Rb3Np2PuTe6 (rubidium neptunium plutonium telluride) (#162) was studied in r2SCAN+rVV10, where its electron DOS effective mass equals 13 m₀, its N_C (300 K) equals 1.1e+21 per cm³, its gap to the next-higher conduction band in the same spin channel equals 0.03 eV, its hole effective mass equals 1.2 m₀, its hole DOS effective mass equals 2.0 m₀ and its effective density of states for holes at T = 300 K equals 7.1e+19 per cm³.
AsIRa2 (#166) was studied in r2SCAN+rVV10, where its electron DOS effective mass equals 1.1 m₀, its N_C (300 K) equals 2.9e+19 per cm³, its energy separation to the next conduction band equals 1.70 eV, its hole effective mass equals 7.0 m₀, its hole DOS effective mass equals 14 m₀ and its effective density of states for holes at T = 300 K equals 1.4e+21 per cm³.
C11H12O5 (#2) was studied in r2SCAN+rVV10, where its electron DOS effective mass equals 6.4 m₀, its N_C (300 K) equals 4.1e+20 per cm³, its energy separation to the next conduction band equals 0.47 eV, its hole effective mass equals 29 m₀, its hole DOS effective mass equals 15 m₀ and its effective density of states for holes at T = 300 K equals 1.5e+21 per cm³.
Ca2FeVO6 (calcium iron vanadium oxide) (#14) was studied in r2SCAN+U, where its electron DOS effective mass equals 3.3 m₀, its N_C (300 K) equals 1.5e+20 per cm³, its gap to the next-higher conduction band in the same spin channel equals 0.00 eV, its hole effective mass equals 3.4 m₀, its hole DOS effective mass equals 2.8 m₀ and its effective density of states for holes at T = 300 K equals 1.2e+20 per cm³.
YMnGeO5 (P-1) was studied in r2SCAN+U, where its electron DOS effective mass equals 5.2 m₀, its N_C (300 K) equals 3e+20 per cm³, its gap to the next-higher conduction band in the same spin channel equals 0.99 eV, its hole effective mass equals 3.8 m₀, its hole DOS effective mass equals 5.0 m₀ and its effective density of states for holes at T = 300 K equals 2.8e+20 per cm³.
Within r2SCAN+rVV10, Cs4La3PuS8 (cesium lanthanum plutonium sulfide) (#166) is found to have an electron DOS effective mass of 8.4 m₀, a N_C (300 K) of 6.1e+20 per cm³, a gap to the next-higher conduction band in the same spin channel of 0.00 eV, an energy separation to the opposite-spin conduction band minimum of 0.34 eV, a hole DOS effective mass of 11 m₀ and an effective density of states for holes at T = 300 K of 9.5e+20 per cm³.
C16H16NOP (#4) was studied in r2SCAN+rVV10, where its electron DOS effective mass equals 13 m₀, its N_C (300 K) equals 1.2e+21 per cm³, its energy separation to the next conduction band equals 0.00 eV, its hole effective mass equals 24 m₀, its hole DOS effective mass equals 14 m₀ and its effective density of states for holes at T = 300 K equals 1.3e+21 per cm³.
SrYNpO6 (strontium yttrium neptunium oxide) (#163) was studied in r2SCAN, where its electron DOS effective mass equals 36 m₀, its N_C (300 K) equals 5.5e+21 per cm³, its energy separation to the next conduction band equals 0.00 eV, its hole effective mass equals 5.1 m₀, its hole DOS effective mass equals 8.0 m₀ and its effective density of states for holes at T = 300 K equals 5.7e+20 per cm³.